First-principles data

reaction Sc(MeCp)2* + H* → Sc(MeCp)* + MeCpH* on Al/Sc-terminated Al3Sc(111), MeCpH: 1-methylcyclopentadiene by harmonic transition-state theory on RPBE//rev-vdW-DF2 (remark: the surface itself rearranges; only an estimate, as no saddle converged) → log10(kf/s⁻¹) at 200 °C, per site at unit coverages -2.2, log10(kf/s⁻¹) at 300 °C, per site at unit coverages 0.3, log10(kf/s⁻¹) at 400 °C, per site at unit coverages 2.1, log10 of the reverse rate coefficient in s⁻¹ per surface site at 300 °C, for unit coverages of the reacting species 5.2
a-InGaZnO4 cooled at a rate of 3 × 10¹² K/s, O atom (bonded to 1 In, 1 Ga and 1 Zn; 2.03 Å from the defect) at interstitial H (charge +1; as a hydroxyl; nearest metals Zn at 2.4 Å, Zn at 2.5 Å, In at 2.7 Å, Ga at 2.7 Å and Zn at 2.8 Å) by LAK on r2SCAN geometries (remark: such values missed their lab check; a learned potential made the glass; includes a lasting rearrangement of the glass) → ¹⁷O NMR quadrupolar coupling parameter C_Q 5.09 MHz
H-terminated Si0.5Ge0.5(100)-(2×1) (one H per dimer atom), C atom (in C3H7O; bonded to H, O and 2 C) of reacted acetone (turned into C3H7O (with H from the slab, on Si)), surface coverage 0.82 nm⁻² by HSE06 ΔSCF on r2SCAN+rVV10 geometries (remark: one random arrangement of the alloy; other products may be lower) → C 1s XPS binding energy referred to the vacuum level of the surface before adsorption and calibrated to a single measured peak 290.96 eV
Ge–Ge bond scission by OH⁻ in water for the germanium model cluster Ge(GeH3)(OH)2–GeH3, extra explicit waters: 3, etchant: 1 M, mechanism: associative by ωB97M-V/C-PCM//B3LYP-D4 (remark: this method missed its lab check) → Gibbs free energy of the reactant complex relative to the separated reactants at 25 °C 5.5 kJ/mol, G_rel of the Ge–O bond-forming, H-transfer transition state TS1 (25 °C, zero at separated reactants) 31.2 kJ/mol, free-energy difference at 25 °C (first intermediate, an adduct, minus separated reactants) 16.0 kJ/mol, free energy of the second transition state (Ge–Ge bond breaking) with respect to the isolated reactants at 25 °C 38.1 kJ/mol, relative free energy of the bond-cleaved second intermediate bearing a new group on its center (25 °C, sum of isolated reactants set to zero) 31.5 kJ/mol, Gibbs free energy of TS3 (H transfer) relative to the separated reactants at 25 °C 60.4 kJ/mol
amorphous phase of In-Ga-Zn-O with 2:1:2 cation stoichiometry, O atom (bonded to 1 In, 1 Ga and 2 Zn; 3.92 Å from the defect) at interstitial H (charge -1; as a hydroxyl; nearest metals Zn at 2.6 Å, In at 2.7 Å, In at 2.7 Å, Zn at 2.9 Å and In at 2.9 Å) by HSE06 on r2SCAN geometries (remark: such values missed their lab check; a learned potential made the glass; it may ionize in a larger cell; metals trap two of the electrons, and in HSE06 such forms are almost never as stable as charge +1) → ¹⁷O NMR quadrupolar coupling parameter C_Q -2.27 MHz
CoAl [Pm-3m], cleavage on the (111) plane, cut between atomic planes 0.81 Å apart, with Al outermost on one side and Co on the other by r2SCAN meta-GGA (remark: r2SCAN probably overstates the clean faces' magnetism) → max. atomic magnetic moment (rigid opening displacement δ = 0.45 Å) 0.92 μ_B, max. atomic magnetic moment (rigid opening displacement δ = 0.6 Å) 1.08 μ_B, max. atomic magnetic moment (rigid opening displacement δ = 0.8 Å) 1.25 μ_B, max. atomic magnetic moment (rigid opening displacement δ = 1.05 Å) 1.38 μ_B, max. atomic magnetic moment (rigid opening displacement δ = 1.4 Å) 1.48 μ_B, max. atomic magnetic moment (rigid opening displacement δ = 1.9 Å) 1.57 μ_B
(Al, Ta):ZrO2, antipolar orthorhombic Pbca, Al/(all cations) = 6.25%, Ta/(all cations) = 6.25%, zero stress, one Zr28Al2Ta2O64 special quasirandom structure (SQS) by HSE06 on r2SCAN+rVV10 geometries (remark: not checked against measurements) → HOMO energy relative to the polar Pca2_1 phase, anion-aligned -0.05 eV, ΔEC relative to the polar Pca21 phase (aligned at the anions) -0.17 eV
the gas-phase ligand exchange Ga(C2H5)3 + SiH2Cl2 → Ga(C2H5)2Cl + SiH2ClCH2CH3 by r2SCAN-D4//ωB97X-D3(BJ) (remark: not checked against measurements) → 298 K reaction enthalpy -73.6 kJ/mol